Formula, Symmetry, Method, Result, expt.
tetragonal NbVO5, "P4/n, no. 85", DD-r2SCANH with spin-orbit coupling, excess of the smallest direct bandgap over the fundamental bandgap at the DD-r2SCANH level 0.07 eV, -
cubic HfZn3, "Fm-3m, no. 225", DFT-r2SCAN, total magnetic moment per atom 0.00 Bohr magnetons per atom, -
BiPO4, C2/c, DFT-r2SCAN, E_f -1.61 eV per atom, "BiPO4 (monoclinic, P21/c): formation enthalpy -1173 kJ/mol"
monoclinic NaCa5MgNi3O12, "C2, no. 5", DFT-r2SCAN, total magnetic moment per atom 0.00 Bohr magnetons per atom, -